Simulation summary

PtRh₂Sc (P4/mmm, no. 123) by PBEsol -> density of states within about 0.4 eV of the Fermi level 0.860 states/eV per atom
ZnPd₄La (Cmmm, no. 65), neutral Pd-site vacancy (8-fold site), 36-atom simulation cell by HSE06 -> density of states within about 0.4 eV of the Fermi level 0.274 states/eV per atom
BiInTi₆ (Amm2, no. 38), neutral Ti-site vacancy (site 4 of 4), 32-atom simulation cell by mBEEF (remark: doubtful: the average over energy may be far from the value at the Fermi level itself, and can even change the other way) -> density of states within about 0.4 eV of the Fermi level 1.202 states/eV per atom
TiVAl2 (P4/mmm), neutral Al vacancy, 36-atom cell by HSE06 -> density of states within about 0.4 eV of the Fermi level 0.521 states/eV per atom
ZrSc₃ (P6̄m2, no. 187) by HSE06 -> density of states within about 0.4 eV of the Fermi level 1.260 states/eV per atom
Ti2V3Fe (R-3m) by PBEsol -> density of states within about 0.4 eV of the Fermi level 1.090 states/eV per atom
RuSc₆Te₂ (P6̄2m, no. 189) by WC -> density of states within about 0.4 eV of the Fermi level 0.996 states/eV per atom
Pb₂Ag₅O₆ (P3̄1m, no. 162), Bi dopant on an Ag site (3-fold site), 1 in every 10 substituted by r2SCAN -> density of states within about 0.4 eV of the Fermi level 0.229 states/eV per atom
Pt₂Te₃ (R3̄m, no. 166), S dopant on a Te site (site 1 of 3), S doping level: 16.7% by LDA (remark: doubtful: it relaxed to a cell whose proportions differ from the given one's by over 8%) -> density of states within about 0.4 eV of the Fermi level 0.350 states/eV per atom
AuNb₃ (P4/mmm, no. 123) by r2SCAN -> density of states within about 0.4 eV of the Fermi level 0.870 states/eV per atom
Sn₃Pd₁₂Mo (P4/mmm, no. 123), Ga dopant on a Sn site (site 1 of 2), 1 in every 6 substituted by r2SCAN -> density of states within about 0.4 eV of the Fermi level 0.397 states/eV per atom, spin polarisation near the Fermi level 26.72 %, net spin moment of the cell 2.318 μB, largest spin moment on one atom 1.057 μB
CoPd2Ni5 (R3m) by LDA -> density of states within about 0.4 eV of the Fermi level 1.499 states/eV per atom, spin polarisation near the Fermi level -56.95 %, largest spin moment on one atom 1.721 μB
PdPtSb2 (P-3m1), neutral H interstitial, 36-atom cell by rMS-RPBEl -> density of states within about 0.4 eV of the Fermi level 0.475 states/eV per atom
Ni₅Pt₃GeSi₃ (Pm, no. 6), neutral Ge antisite on the Si site (next to 6 Ni and 3 Pt), 24-atom simulation cell by r2SCAN -> density of states within about 0.4 eV of the Fermi level 0.229 states/eV per atom
Nb2MoVS8 (Pmm2) by optB88-vdW -> density of states within about 0.4 eV of the Fermi level 0.518 states/eV per atom, spin polarisation near the Fermi level -10.07 %, largest spin moment on one atom 1.002 μB
ZnAg₄La (F4̄3m, no. 216), Ni dopant on an Ag site, 1 in every 16 substituted by r2SCAN -> density of states within about 0.4 eV of the Fermi level 0.478 states/eV per atom
CuPt₃Ba₂Ge₄ (C222, no. 21), Al dopant on a Pt site (4-fold site), 1 in every 9 substituted by HISS -> density of states within about 0.4 eV of the Fermi level 0.355 states/eV per atom
InPdPt₂Mg₄ (C2/m, no. 12) by PBEsol -> density of states within about 0.4 eV of the Fermi level 0.291 states/eV per atom
BiTi₄N₂S (P6̄m2, no. 187), Zr dopant on a Ti site (site 1 of 2), 1 in every 16 substituted by HSE06 -> density of states within about 0.4 eV of the Fermi level 0.371 states/eV per atom
Nb₂V₂C₃Si (P3m1, no. 156), Ti dopant on a vanadium site (site 3 of 4), Ti doping level: 25% by r2SCAN+SOC -> density of states within about 0.4 eV of the Fermi level 0.460 states/eV per atom
Fe₃MnHf₂ (R3̄m, no. 166) by r2SCAN -> density of states within about 0.4 eV of the Fermi level 0.501 states/eV per atom, spin polarisation near the Fermi level 9.83 %, largest spin moment on one atom 2.770 μB
Zn₃Zr₁₂Hf (P4/mmm, no. 123), neutral interstitial C, 32-atom simulation cell by r2SCAN+D3(BJ)-ATM -> density of states within about 0.4 eV of the Fermi level 0.918 states/eV per atom
La2TiIr4Ge3 (P-4m2), neutral Ir vacancy (site 2 of 3), 30-atom cell by PBEsol -> density of states within about 0.4 eV of the Fermi level 0.705 states/eV per atom
SnIr (P3̄m1, no. 164), vanadium dopant on a Sn site, 1 in every 18 substituted by MS-B86bl -> density of states within about 0.4 eV of the Fermi level 0.419 states/eV per atom
NiTiSc (P6̄2m, no. 189) by PBEsol -> density of states within about 0.4 eV of the Fermi level 0.930 states/eV per atom
BiHf₄AsP₂ (P6̄m2, no. 187) by PBEsol -> density of states within about 0.4 eV of the Fermi level 0.281 states/eV per atom
HgInAu₄Ag₂Mg₄ (P2/m, no. 10) by r2SCAN+SOC -> density of states within about 0.4 eV of the Fermi level 0.245 states/eV per atom
CrSi₄P₄ (P1, no. 1), Se dopant on a P site (site 1 of 4), 1 in every 16 substituted by r2SCAN -> density of states within about 0.4 eV of the Fermi level 0.202 states/eV per atom, net spin moment of the cell 7 μB, largest spin moment on one atom 2.316 μB
NiAg₂O₂ (R3̄m, no. 166) by WC -> density of states within about 0.4 eV of the Fermi level 0.470 states/eV per atom, largest spin moment on one atom 0.437 μB
Mo₄P₃As₅ (Cm, no. 8) by PBEsol -> density of states within about 0.4 eV of the Fermi level 0.337 states/eV per atom
WNb₂Hf₂C₅ (R3m, no. 160), B dopant on a C site (next to 3 Hf and 3 W), 1 in every 20 substituted by TM -> density of states within about 0.4 eV of the Fermi level 0.284 states/eV per atom
CuAg₅Sc₆ (Immm, no. 71) by N12 -> density of states within about 0.4 eV of the Fermi level 1.037 states/eV per atom